Simulation summary

Within r2SCAN ΔSCF on r2SCAN+rVV10 geometries, a surface W atom (bonded to 10 W, and to O of the adsorbate; 0.1 Å above the adsorbate-free surface's top heavy atom; one of 2 alike) beside intact adsorbed acetylacetone (enol) on clean W(110) surface (surface coverage 0.88 nm⁻²) (remark: its lab check passed, but had no case like this) is found to have a core-level W 4f7/2 binding energy (from the Fermi level, calibrated to one measured line) of 31.41 eV, a core-level W 4f7/2 binding-energy shift (relative to the substrate's own line) of 0.02 eV, an initial-state part of the W 4f7/2 shift (relative to the substrate's own line) of 0.19 eV and a final-state (screening) part of the W 4f7/2 shift (relative to the substrate's own line) of -0.17 eV.